{"formula": "IGZO", "sg": "No. 10", "case": "F-F pair (F_O–Fᵢ), with its cations ordered, in its lowest form at each charge", "xc": "HSE06 hybrid DFT", "remark": "the supercell may bias an open shell's anisotropy; its two charges lie on unlike sites or axes; not checked against measurements", "transition level above the valence band top at a hydrostatic volume change of -1.5% (+1/0) [eV]": 0.476, "transition level above the valence band top at a hydrostatic volume change of +1.5% (+1/0) [eV]": 0.551, "transition level above the valence band top at -2% biaxial strain in the (001) plane (+1/0) [eV]": 0.640, "transition level above the valence band top at +2% biaxial strain in the (001) plane (+1/0) [eV]": 0.392, "transition level above the valence band top at -1% strain under uniaxial stress along [100] (+1/0) [eV]": 0.531, "transition level above the valence band top at +1% strain under uniaxial stress along [100] (+1/0) [eV]": 0.498}
{"formula": "α-aluminum oxide", "sg": "No. 167", "case": "O-O pair (Oᵢ–Oᵢ), in its lowest form at each charge", "xc": "HSE06 hybrid DFT", "remark": "the supercell may bias an open shell's anisotropy; not checked against measurements", "transition level above the valence band top at a hydrostatic volume change of -1.5% (+2/+1) [eV]": 0.900, "transition level above the valence band top at a hydrostatic volume change of +1.5% (+2/+1) [eV]": 1.034, "transition level above the valence band top at +2% biaxial strain in the (001) plane (+2/+1) [eV]": 0.916, "transition level above the valence band top at -1% strain under uniaxial stress along [100] in the most favourable orientation (+2/+1) [eV]": 0.913, "transition level above the valence band top at +1% strain under uniaxial stress along [100] in the most favourable orientation (+2/+1) [eV]": 0.940}
{"formula": "monoclinic hafnia", "sg": "No. 14", "case": "hafnium–oxygen divacancy (V_Hf–V_O), in its lowest form at each charge", "xc": "HSE06 hybrid DFT", "remark": "the supercell may bias an open shell's anisotropy; a doubtful electronic state; its two charges lie on unlike sites or axes; not checked against measurements", "transition level above the valence band top at a hydrostatic volume change of -1.5% (-2/-3) [eV]": 5.200, "transition level above the valence band top at a hydrostatic volume change of +1.5% (-2/-3) [eV]": 5.112, "transition level above the valence band top at -2% biaxial strain in the (001) plane (-2/-3) [eV]": 5.187, "transition level above the valence band top at +2% biaxial strain in the (001) plane (-2/-3) [eV]": 5.127, "transition level above the valence band top at -1% strain under uniaxial stress along [100] (-2/-3) [eV]": 5.202, "transition level above the valence band top at +1% strain under uniaxial stress along [100] (-2/-3) [eV]": 5.088}
{"formula": "carbon", "sg": "No. 227", "case": "Ni on a lattice site, in its lowest form at each charge", "xc": "HSE06 hybrid DFT", "remark": "the spin is unsure; a doubtful electronic state", "transition level above the valence band top at a hydrostatic volume change of -1.5% (+1/0) [eV]": 1.412, "transition level above the valence band top at a hydrostatic volume change of +1.5% (+1/0) [eV]": 1.370, "transition level above the valence band top at -2% biaxial strain in the (001) plane in the most favourable orientation (+1/0) [eV]": 1.360, "transition level above the valence band top at +2% biaxial strain in the (001) plane in the most favourable orientation (+1/0) [eV]": 1.027, "transition level above the valence band top at -1% strain under uniaxial stress along [110] in the most favourable orientation (+1/0) [eV]": 1.328, "transition level above the valence band top at +1% strain under uniaxial stress along [110] in the most favourable orientation (+1/0) [eV]": 1.377}
{"formula": "HfZrO4", "sg": "Pc", "case": "Cu on Hf's site, an ordered alloy, in its lowest form at each charge", "xc": "HSE06 hybrid DFT", "remark": "the supercell may bias an open shell's anisotropy; not checked against measurements", "transition level above the valence band top at a hydrostatic volume change of -1.5% (-1/-2) [eV]": 1.480, "transition level above the valence band top at a hydrostatic volume change of +1.5% (-1/-2) [eV]": 1.371, "transition level above the valence band top at -2% biaxial strain in the (001) plane (-1/-2) [eV]": 1.445, "transition level above the valence band top at +2% biaxial strain in the (001) plane (-1/-2) [eV]": 1.404, "transition level above the valence band top at -1% strain under uniaxial stress along [100] (-1/-2) [eV]": 1.409, "transition level above the valence band top at +1% strain under uniaxial stress along [100] (-1/-2) [eV]": 1.440}
{"formula": "wurtzite aluminum nitride", "case": "Na at the Al position, in its lowest form at each charge", "xc": "HSE06 hybrid DFT", "remark": "not checked against measurements", "transition level above the valence band top at a hydrostatic volume change of -1.5% (0/-1) [eV]": 1.372, "transition level above the valence band top at a hydrostatic volume change of +1.5% (0/-1) [eV]": 1.370, "transition level above the valence band top at -2% biaxial strain in the (001) plane (0/-1) [eV]": 1.586, "transition level above the valence band top at +2% biaxial strain in the (001) plane (0/-1) [eV]": 1.158, "transition level above the valence band top at -1% strain under uniaxial stress along [100] in the most favourable orientation (0/-1) [eV]": 1.407, "transition level above the valence band top at +1% strain under uniaxial stress along [100] in the most favourable orientation (0/-1) [eV]": 1.320}
{"formula": "beta-Si3N4", "sg": "P63/m", "case": "C on N's site next to interstitial H, in its lowest form at each charge", "xc": "HSE06 hybrid DFT", "remark": "the pair may not be bound; its two charges lie on unlike sites or axes; not checked against measurements", "transition level above the valence band top at a hydrostatic volume change of -1.5% (+2/0) [eV]": 0.083, "transition level above the valence band top at a hydrostatic volume change of +1.5% (+2/0) [eV]": 0.081, "transition level above the valence band top at +2% biaxial strain in the (001) plane (+2/0) [eV]": 0.335, "transition level above the valence band top at -1% strain under uniaxial stress along [100] in the most favourable orientation (+2/0) [eV]": 0.023, "transition level above the valence band top at +1% strain under uniaxial stress along [100] in the most favourable orientation (+2/0) [eV]": 0.094}
{"formula": "wurtzite gallium nitride", "sg": "No. 186", "case": "Fe interstitial, in its lowest form at each charge", "xc": "HSE06 hybrid DFT", "remark": "not checked against measurements", "transition level above the valence band top at a hydrostatic volume change of -1.5% (+3/+2) [eV]": 0.101, "transition level above the valence band top at a hydrostatic volume change of +1.5% (+3/+2) [eV]": 0.180, "transition level above the valence band top at -2% biaxial strain in the (001) plane (+3/+2) [eV]": 0.020, "transition level above the valence band top at +2% biaxial strain in the (001) plane (+3/+2) [eV]": 0.122, "transition level above the valence band top at -1% strain under uniaxial stress along [100] in the most favourable orientation (+3/+2) [eV]": 0.079, "transition level above the valence band top at +1% strain under uniaxial stress along [100] in the most favourable orientation (+3/+2) [eV]": 0.113}
{"formula": "anatase titanium dioxide", "case": "Al-vacancy pair (Al_Ti–V_O), in its lowest form at each charge", "xc": "HSE06 hybrid DFT", "remark": "the supercell may bias an open shell's anisotropy; it may have changed its form; not checked against measurements", "transition level above the valence band top at a hydrostatic volume change of -1.5% (+2/+1) [eV]": 0.576, "transition level above the valence band top at -2% biaxial strain in the (001) plane (+2/+1) [eV]": 0.629}
{"formula": "β-silicon carbide", "case": "N-vacancy pair (N_C–V_C), in its lowest form at each charge", "xc": "HSE06 hybrid DFT", "remark": "not checked against measurements", "transition level above the valence band top at a hydrostatic volume change of -1.5% (+1/0) [eV]": 2.015, "transition level above the valence band top at a hydrostatic volume change of +1.5% (+1/0) [eV]": 1.914, "transition level above the valence band top at -1% strain under uniaxial stress along [110] in the most favourable orientation (+1/0) [eV]": 1.911, "transition level above the valence band top at +1% strain under uniaxial stress along [110] in the most favourable orientation (+1/0) [eV]": 1.853}
{"formula": "sinoite (disilicon dinitride oxide)", "case": "Co at the Si position, in its lowest form at each charge", "xc": "HSE06 hybrid DFT", "remark": "the supercell may bias an open shell's anisotropy; not checked against measurements", "transition level above the valence band top at a hydrostatic volume change of -1.5% (-1/-2) [eV]": 3.570, "transition level above the valence band top at a hydrostatic volume change of +1.5% (-1/-2) [eV]": 3.445, "transition level above the valence band top at -2% biaxial strain in the (001) plane (-1/-2) [eV]": 3.670, "transition level above the valence band top at +2% biaxial strain in the (001) plane (-1/-2) [eV]": 3.359, "transition level above the valence band top at -1% strain under uniaxial stress along [100] (-1/-2) [eV]": 3.540, "transition level above the valence band top at +1% strain under uniaxial stress along [100] (-1/-2) [eV]": 3.469}
{"formula": "zinc-blende SiGe", "case": "Co at the Si position, an ordered alloy, in its lowest form at each charge", "xc": "HSE06 hybrid DFT", "remark": "not checked against measurements", "transition level above the valence band top at a hydrostatic volume change of -1.5% (0/-1) [eV]": 0.338, "transition level above the valence band top at a hydrostatic volume change of +1.5% (0/-1) [eV]": 0.320, "transition level above the valence band top at -2% biaxial strain in the (001) plane in the most favourable orientation (0/-1) [eV]": 0.347, "transition level above the valence band top at +2% biaxial strain in the (001) plane in the most favourable orientation (0/-1) [eV]": 0.095, "transition level above the valence band top at -1% strain under uniaxial stress along [110] in the most favourable orientation (0/-1) [eV]": 0.238}